First-principles data

Crystal, Symmetry, System, Functional, Remark, Result
bare m-HfO2(-111) surface, -, "Nb atom (in Cl4Nb; bonded to 4 Cl, and to 2 O of the surface) of reacted NbCl5 (split into Cl4Nb (on Hf and O) and Cl (on Hf)), coverage 0.76 per nm²", PBEsol ΔSCF on r²SCAN+rVV10 geometries, "its lab check passed, but had no case like this; its calibration, in a metal, may not carry over; other products may be lower; less sure, as electrons probably drifted into a level that the hole pulls down; less sure for a transition metal in a compound", BE(Nb 3d5/2) relative to E_vac of the surface prior to adsorption (single-line experimental calibration) 212.17 eV
lone In adatom on stepped Ru(0001) at the B step (triangular microfacet), -, -, transition-state theory on PBEsol, "the same calculation in r2SCAN+rVV10 missed its lab check on barriers; only a scale, as the barrier is under 3 kT", hop frequency per pathway on the terrace at 100 °C 9.4e+10 s⁻¹; hop frequency per pathway on the terrace at 250 °C 2e+11 s⁻¹; hop frequency per pathway on the terrace at 400 °C 3e+11 s⁻¹
molybdenite (MoS2), P63/mmc, "F_{S}-N_{S} pair, 2H polytype, at the measured lattice, charge -1, Cs symmetry, local vibrational mode: the 3rd highest of 5", HSE06, -, harmonic wavenumber 572 cm⁻¹
Al(CH3)2Cl on Al/Ir-terminated IrAl(110) in the presence of preadsorbed fluorine (9.8 × 10¹⁴ atoms/cm²), -, 1.02 nm² cell, optB88-vdW//rev-vdW-DF2, "the same calculation in rev-vdW-DF2 missed its lab check on clean surfaces; the surface itself rearranges; the layer rearranges into a higher form than its reference, and a lower one may exist; an adsorbed state may be short-lived; it may split as it lands; the layer has a lower arrangement that the search missed; the search may have missed a lower arrangement of the layer; may include a further rebuilding of the surface", E_ads (negative if bound) -2.43 eV; shift in adsorption energy vs. the clean surface (positive if weaker) -0.56 eV
titanium diffusion along the CSL heterointerface of Mo(110) and β-phase Si3N4(0001), -, "matched at 15:2 surface cells, rotated by 19.5°, Si3N4 strained by 3.6% and 1.5%", r2SCAN, this method missed its lab check; an idealized interface, segregation energy from the energetically most favorable site in bulk molybdenum (negative if exothermic) -0.66 eV
a-InGaZnO (In:Ga:Zn = 1:1:4), -, "O atom (bonded to 2 In and 2 Zn; 2.76 Å from the defect) (the lower in shift of 2 such) at an O vacancy holding two H (charge 0; as two H on metals; the missing O was bonded to 2 In and 2 Zn; nearest metals In at 2.0 Å, Zn at 2.1 Å, Zn at 2.2 Å, In at 2.9 Å and Ga at 3.1 Å)", r2SCAN, not checked against measurements; a learned potential made the glass; with the core hole its sign may differ, "O 1s binding energy shift in the initial-state approximation, relative to the O mean in the pristine film -0.13 eV; defect-induced initial-state shift in the O 1s binding energy of the same atom 0.09 eV"
clean W(110) surface, -, "C atom (in C2H6Ga; bonded to 3 H and Ga) of the adsorbed product of the step GaMe3 → GaMe2* + Me*, coverage 0.88 per nm²", r²SCAN on r²SCAN+rVV10 geometries, the product may have lower forms, atoms-in-molecules (AIM) charge on C in the ground state -0.32 e; Bader charge of C with the core hole (hole charge included) -1.19 e; Bader electrons gained by the adsorbate upon core-hole creation (overestimates the charge transfer) 0.67
rutile SnO2, P42/mnm, "Al_{Sn}-In_{Sn} pair, in its lowest form at each charge", HSE06, the pair may not be bound; the supercell may bias an open shell's anisotropy; not checked against measurements, "defect level E(-1/-2) − Ev, hydrostatic strain with ΔV/V₀ = -1.5% 1.424 eV; defect level E(-1/-2) − Ev, hydrostatic strain with ΔV/V₀ = +1.5% 1.411 eV; (-1/-2) charge transition level above the VBM at -2% biaxial strain in the (001) plane 1.428 eV; (-1/-2) charge transition level above the VBM at +2% biaxial strain in the (001) plane 1.402 eV; defect level E(-1/-2) − Ev, uniaxially stressed along [100] to -1% strain 1.422 eV; defect level E(-1/-2) − Ev, uniaxially stressed along [100] to +1% strain 1.420 eV"
3C-GaP, -, "Ti_{Ga} defect, net spin 0 μB at charge +1 and 1 μB at charge 0", HISS, such values missed their lab check, "structural relaxation energy of the q = +1 state from the atomic positions of the q = 0 state 0.19 eV; Huang–Rhys factor S for relaxation in charge state +1 from the geometry of charge state 0 6.0; energy of the effective phonon mode at charge +1, 1D configuration coordinate for the +1/0 transition 30 meV; structural relaxation energy of the q = 0 state from the atomic positions of the q = +1 state 0.19 eV; Huang–Rhys factor S for relaxation in charge state 0 from the geometry of charge state +1 6.1; energy of the effective phonon mode at charge 0, 1D configuration coordinate for the +1/0 transition 31 meV"
SiO2/GaN(1-100) interface with a nearby oxygen vacancy, -, "0.7 Å into the amorphous SiO2 from interface 1, total charge 0, reaction: the O vacancy + H2 → 2 H on its cations", HSE06, one path at one site in one model; an end point may not be fully relaxed; the end differs between HSE06 and r2SCAN; not checked against measurements, reverse barrier 1.06 eV
a-Ga-Zn-O (cation ratio Ga:Zn = 2:1), -, "Ga atom (bonded to 4 O; 2.48 Å from the defect) at interstitial H (charge -1; as a hydroxyl; nearest metals Zn at 2.3 Å, Ga at 2.4 Å, Ga at 2.5 Å, Ga at 2.7 Å and Ga at 2.8 Å)", HSE06 on r²SCAN geometries, such values missed their lab check; a learned potential made the glass; metals trap two of the electrons; includes a lasting rearrangement of the glass, ⁷¹Ga quadrupole coupling C_Q (eQV_zz/h) -29.9 MHz
Ge on Ga's site with added H near the interface of Al2O3 on GaN(0001), -, "3.5 Å into the GaN from interface 1, the Ga face, (0001), of GaN against Al2O3", HSE06, one site in one model; the passivant doesn't stay bonded at the defect; its depth differs with its charge; this method missed its lab check, "Et − Ev (+2/0), GaN 2.98 eV"
4H-SiC, P63mc, "P_{C}-Va_{C} pair, on the quasi-cubic site of C and the quasi-cubic site of C, net spin 0 μB at charge +3 and 1 μB at charge +2", DD-r²SCAN, the pair isn't bound at some charges, mass-weighted displacement ΔQ between charge states +3 and +2 1.66 amu^½ Å; maximum displacement of any atom between the q = +3 and q = +2 geometries 0.20 Å
product complex of the gas-phase ligand exchange NiCl2 + Al(N(CH3)2)3 → Ni(N(CH3)2)Cl + Al(N(CH3)2)2Cl, -, triplet, ωB97X-D3(BJ) (ωB97X-V for some structures), -, "S − ΣS(free reactants) at 298 K, 1 bar -167.3 J/(mol K)"
monoclinic ZrO2, P21/c, "Pt on Zr's site, charge -3, spin 1/2, about C1 symmetry, nucleus: Zr with 7 O at 2.08 to 2.31 Å and 1 Pt at 2.79 Å, 2.79 Å from the atom with the most spin", DD-PBE0 on HSE06 geometries, not checked against measurements; this charge is never the stable one, ⁹¹Zr nuclear quadrupole coupling constant (NQCC) 17.8 MHz
W(110)/w-Ga0.67Sc0.33N(0001)/W(110) capacitor in short circuit, -, "8 cation planes thick, ordered alloy with zigzag chains of the rarer cation, bcc W strained to fit the film, single domain", PBEsol with a finer k-mesh on r²SCAN+rVV10 geometries, the same calculation in r2SCAN+rVV10 missed its lab check; an interface reacted; includes any change in the interface's bonding, n-type Schottky barrier for P away from the electrode relative to P toward it -0.60 eV